Calculated properties

According to PET-OMAD-S (machine-learned potential), TiV$_2$TaSi$_4$ [Pmm2] (remark: doubtful: it relaxed to a cell whose proportions differ from the given one's by over 8%) has a volume of 14.0 A^3/atom.